Simulation summary

With PBEsol, we obtain for the band of the skeletal bend at Si bonded to C, two O and Si (mixed with the skeletal bend at Si bonded to four Si; the higher in wavenumber of 2 such; one mode per cell) at the reacting site after the step Si-H* + Si(nPr)(OMe)3 → Si-Si(nPr)(OMe)2* + MeOH on Si(100)-(2×1), with one H on each dimer atom (1.2 nm² cell) (remark: not checked against measurements; the product may have lower forms) an infrared intensity (per cell, field normal to the surface) of 1.5 km/mol.